DFT results

Task: estimate the r2SCAN+rVV10 result for a free-standing (011) film of 8 cation layers cut from polar orthorhombic (Pca21) Hf0.5Zr0.5O2 (polar axis c, Hf and Zr in alternate planes, with 2 × (OH⁻ added on the positive face and H⁺ added on the negative face) per 37 Å² cell) (remark: not checked against measurements; includes the effect of the field from its faces' net charge; it may have no barrier to the lower form; only metastable).
Answer: energy above the lowest structure found for this film 17 meV per cation